First-principles data

dissociation of adsorbed CH$_3$CH$_2$CH into adsorbed CH$_3$CH$_2$C and H on Ni/Si-terminated NiSi(010) (b < a < c setting)
functional: harmonic transition-state theory on r2SCAN+rVV10//rev-vdW-DF2
remark: the same calculation in rev-vdW-DF2 missed its lab check on barriers
log10 of the forward rate constant in s⁻¹ (200 °C): 4.7
log10 of the forward rate constant in s⁻¹ (300 °C): 6.1
log10 of the forward rate constant in s⁻¹ (400 °C): 7.2
log10 of the backward rate constant in s⁻¹ (300 °C, per site at unit coverages): 6.7

Cu self-diffusion along the Σ11 (332)[1-10] symmetric tilt grain boundary in fcc Cu
functional: DFT-PBEsol
remark: the same calculation in r2SCAN missed its lab check
migration barrier of the Cu vacancy (along [1-10]): 0.54 eV
migration barrier of the Cu vacancy (along [11-3]): 0.85 eV
migration barrier of the Cu self-interstitial (along [1-10]): 0.38 eV
migration barrier of the Cu self-interstitial (along [11-3]): 1.29 eV

hydrogenated amorphous silicon, with 10% H (modelled as H12Si108), reaction Si-Si + NH3 → Si-NH2 + H-Si of one molecule with one Si-Si bond, at one 2.37 Å bond picked as typical, with the attacked Si bonded to 4 Si, and the leaving Si to 4 Si at angles of 90°, 96° and 116° to the bond
functional: r2SCAN on r2SCAN+rVV10 geometries
remark: the same calculation in r2SCAN+rVV10 missed its lab check on reaction energies; a learned potential made the glass; other bonds change too; some cells of the glass have a lower form
reaction energy (from the free gas and the empty glass, negative if favourable): 1.02 eV

unsupported (001) nanosheet of 6 cation layers taken from the Pbcn polymorph of GeO$_2$ (isostructural with α-PbO$_2$), Miller indices referred to a 4.3 × 5.3 × 4.8 Å cell, clean surface
functional: r2SCAN+rVV10
remark: not checked against measurements; the k-mesh can miss a band edge
electron affinity (from the bulk band edge, mean of both faces): 5.33 eV